Computed values

RuLaBaO₄ (I4mm) / MACE-MPA-0 (machine-learned potential) (remark: without LO-TO splitting) / highest-frequency Γ mode without LO–TO splitting: 586 cm^-1
MgCdO₂ (P4/mmm) / r²SCAN (remark: without LO-TO splitting) / highest-frequency Γ mode without LO–TO splitting: 508 cm^-1
ZnBe₄S₅ (R3m) / GGA-PBEsol (remark: without LO-TO splitting) / highest-frequency Γ mode without LO–TO splitting: 647 cm^-1
AgSn2 (Fm-3m), +1.6% biaxial strain in the (111) plane / vdW-DF (remark: without LO-TO splitting) / highest-frequency Γ mode without LO–TO splitting: 109 cm^-1
Ti4HfRu (P4/mmm) / HSE (remark: without LO-TO splitting) / highest-frequency Γ mode without LO–TO splitting: 330 cm^-1
CrFe2Ni (P4/mmm), at 2.5 GPa / GGA-PBEsol (remark: doubtful; without LO-TO splitting) / highest-frequency Γ mode without LO–TO splitting: 285 cm^-1
GaZrSc (I4mm) / PET-OMat-S (machine-learned potential) (remark: without LO-TO splitting) / highest-frequency Γ mode without LO–TO splitting: 224 cm^-1
Cu₃KS₂ (P3̄m1) / GGA-PBEsol (remark: without LO-TO splitting) / highest-frequency Γ mode without LO–TO splitting: 438 cm^-1